Computed values

Pt1 Se3 Te1 Ti1 (#156) was studied in rVV10, where its electronic density of states near the Fermi level (within about 0.4 eV) equals 0.538 states/eV per atom.

Within PBEsol, Bi1 O6 Ru3 (#146) is found to have an electronic density of states near the Fermi level (within about 0.4 eV) of 0.644 states/eV per atom.

A carbon atom occupying an oxygen lattice site (C(O)) in Ba2 In1 O6 Pt1 (#225) (1 in 24) was studied in r²SCAN+D3(BJ)-ATM, where its electronic density of states near the Fermi level (within about 0.4 eV) equals 0.455 states/eV per atom.

Within r2SCAN, a neutral ruthenium antisite on the copper site (Ru(Cu)) (site 1 of 8) in Al3 Cu8 Ru1 (#156) (36-atom cell) is found to have an electronic density of states near the Fermi level (within about 0.4 eV) of 0.381 states/eV per atom.

A neutral Sc-on-In antisite in Sc4InN3 (P63/mmc) (48-atom cell) was studied in PBEsol, where its electronic density of states near the Fermi level (within about 0.4 eV) equals 0.386 states/eV per atom.

A neutral antimony monovacancy (V(Sb)) in Sb1 Zr2 (#139) (30-atom cell) was studied in HSE06, where its electronic density of states near the Fermi level (within about 0.4 eV) equals 0.600 states/eV per atom.

Within PBEsol, a hafnium atom occupying a zirconium lattice site (Hf(Zr)) in C2 N3 Ti3 Zr2 (#12) (25% Hf) is found to have an electronic density of states near the Fermi level (within about 0.4 eV) of 0.314 states/eV per atom.

Within HSE06, a neutral Ta-on-Ti antisite in Ta3Ti2C5 (R-3m) (40-atom cell) is found to have an electronic density of states near the Fermi level (within about 0.4 eV) of 0.242 states/eV per atom.

A zinc atom occupying a gold lattice site (Zn(Au)) (site 3 of 3) in Au5 Mg1 Pd2 (#55) (1 in 20) was studied in HISS, where its electronic density of states near the Fermi level (within about 0.4 eV) equals 0.202 states/eV per atom.

Ir16Al15Co (Fm-3m) was studied in HSE06, where its electronic density of states near the Fermi level (within about 0.4 eV) equals 0.109 states/eV per atom, its spin polarisation in the vicinity of the Fermi level equals 7.34 % and its max. atomic spin moment ms equals 2.372 μ_B.

Within BEEF-vdW, a hafnium atom occupying a scandium lattice site (Hf(Sc)) (8-fold site) in Ag1 Pd1 Pt2 Sc4 (#166) (1 in 16) is found to have an electronic density of states near the Fermi level (within about 0.4 eV) of 0.779 states/eV per atom.

Within r2SCAN, an arsenic atom occupying an antimony lattice site (As(Sb)) in Sb3 Y5 (#193) (1 in 12) is found to have an electronic density of states near the Fermi level (within about 0.4 eV) of 0.713 states/eV per atom.

A hafnium atom occupying a copper lattice site (Hf(Cu)) in Cu2 La2 O5 (#55) (1 in 8) was studied in r²SCAN+SOC, where its electronic density of states near the Fermi level (within about 0.4 eV) equals 0.204 states/eV per atom.

A nitrogen atom occupying a selenium lattice site (N(Se)) (site 3 of 5) in Nb1 Se5 Te3 W3 (#156) (1 in 15) was studied in HSE12s, where its electronic density of states near the Fermi level (within about 0.4 eV) equals 0.285 states/eV per atom.

C1 Ga1 Ti3 (#63) was studied in TM, where its electronic density of states near the Fermi level (within about 0.4 eV) equals 0.654 states/eV per atom.

Within PBEsol, Au1 In1 Sr1 (#62) is found to have an electronic density of states near the Fermi level (within about 0.4 eV) of 0.497 states/eV per atom.

Within PBEsol, Ga3 La3 Rh2 (#189) is found to have an electronic density of states near the Fermi level (within about 0.4 eV) of 0.788 states/eV per atom and a highest Γ-point phonon frequency of the simulation cell of 178.6 cm^-1.

Sb substituting for As (site 3 of 3) in Y2CoNi3As4 (C222) (1 in 12) was studied in HSE06, where its electronic density of states near the Fermi level (within about 0.4 eV) equals 0.247 states/eV per atom, its spin polarisation in the vicinity of the Fermi level equals 8.72 %, its net magnetic moment of the simulation cell (spin only) equals 4.357 μ_B and its max. atomic spin moment ms equals 1.793 μ_B.

A neutral nitrogen interstitial defect (N(i)) in Ag1 Mo4 Pt3 (#35) (32-atom cell) was studied in LDA, where its electronic density of states near the Fermi level (within about 0.4 eV) equals 0.663 states/eV per atom.

A neutral Si vacancy (site 7 of 8) in SnGeSi4 (P3m1) (36-atom cell) was studied in HSE06, where its electronic density of states near the Fermi level (within about 0.4 eV) equals 0.108 states/eV per atom.

Within TM, As1 In2 P1 (#156) is found to have an electronic density of states near the Fermi level (within about 0.4 eV) of 0.367 states/eV per atom.

B2 IrAl was studied in HSE06, where its electronic density of states near the Fermi level (within about 0.4 eV) equals 0.184 states/eV per atom.

Within PBEsol, a neutral sulfur antisite on the selenium site (S(Se)) (site 2 of 2) in Ir1 La4 S1 Se2 (#10) (32-atom cell) is found to have an electronic density of states near the Fermi level (within about 0.4 eV) of 0.690 states/eV per atom.

Within r2SCAN, a neutral molybdenum monovacancy (V(Mo)) in Mo1 Nb3 (#225) (32-atom cell) is found to have an electronic density of states near the Fermi level (within about 0.4 eV) of 1.100 states/eV per atom.

Within r²SCAN+SOC, a lead atom occupying a bismuth lattice site (Pb(Bi)) in As1 Bi2 In2 Sr2 (#12) (1 in 8) is found to have an electronic density of states near the Fermi level (within about 0.4 eV) of 0.314 states/eV per atom.

Within HSE06, a neutral tin monovacancy (V(Sn)) in La6 Sb1 Sn1 (#123) (32-atom cell) is found to have an electronic density of states near the Fermi level (within about 0.4 eV) of 1.021 states/eV per atom.

V substituting for Au in Au3Cu (Pm-3m) (1 in 24) was studied in r²SCAN+rVV10, where its electronic density of states near the Fermi level (within about 0.4 eV) equals 0.350 states/eV per atom, its spin polarisation in the vicinity of the Fermi level equals 16.99 % and its max. atomic spin moment ms equals 2.570 μ_B.

Sb substituting for Sn in SnSeTe (Pnma) (1 in 8) was studied in r2SCAN, where its electronic density of states near the Fermi level (within about 0.4 eV) equals 0.258 states/eV per atom.

Within OFR2, a carbon atom occupying a nitrogen lattice site (C(N)) in γ′-Fe3PtN (25% C) is found to have an electronic density of states near the Fermi level (within about 0.4 eV) of 0.823 states/eV per atom, a spin polarisation in the vicinity of the Fermi level of -58.30 %, a net magnetic moment of the simulation cell (spin only) of 32.85 μ_B and a max. atomic spin moment ms of 2.602 μ_B.

Within PBEsol, Ni substituting for As in BaSbAs (P3m1) (1 in 9) is found to have an electronic density of states near the Fermi level (within about 0.4 eV) of 0.462 states/eV per atom.

Within PBEsol, Bi3 Cu4 Ge2 Hf4 Sb1 Si2 (#42) is found to have an electronic density of states near the Fermi level (within about 0.4 eV) of 0.281 states/eV per atom and a mixing enthalpy with respect to P-4m2 Hf2Cu2GeSiSb2 and P-4m2 Hf2Cu2GeSiBi2 of 1.665 meV/atom.

Ag2 Ca3 Zn1 (#123) was studied in HSE06, where its electronic density of states near the Fermi level (within about 0.4 eV) equals 0.586 states/eV per atom.